AlGa3N2P2 [P3m1, no. 156] by LDA => volume per atom 15.3 Å^3/atom
BaGa [R-3m], +3% uniaxial strain along [11-20] by r2SCAN => wavenumber of the lowest-lying optical phonon at the Brillouin zone centre (negative if imaginary) 30.67 cm^-1
HfO2 [Pmn21], +3.38% shear strain between [100] and [010] by PET-OMat-S+D3(BJ) (machine-learned potential) => E(ε) − E(0) 3.495 meV atom⁻¹, shear stress τ 2.978 GPa
SnGeSe2 [Cm, no. 8] by rVV10 => formation enthalpy -0.24 eV/atom
wurtzite-derived Mg2SbN3, -2.4% uniaxial strain along [001] by PBEsol => E(ε) − E(0) 3.179 meV atom⁻¹, uniaxial stress σ (positive in tension) -2.893 GPa
CdThF6 [Fm-3m, no. 225] by HISS => conduction-band effective mass 0.66 m₀
orthorhombic SiS2, -1.5% uniaxial strain along [100] by rev-vdW-DF2 => E(ε) − E(0) 0.128 meV atom⁻¹, uniaxial stress σ (positive in tension) -0.077 GPa
Hf3BN2 [Immm], -2.25% biaxial strain in the (001) plane by HSE03 => near-Fermi-level density of states (DOS, window half-width ≈ 0.2 eV) 0.195 states/eV per atom, E(ε) − E(0) 22.45 meV atom⁻¹, mean biaxial stress (tension positive) -13.36 GPa